First-principles data

1. La₆AuGe₂ in Immm, orthorhombic: r2SCAN average Bader charge of La 0.90 e, average Bader charge of Au -2.14 e, average Bader charge of Ge -1.62 e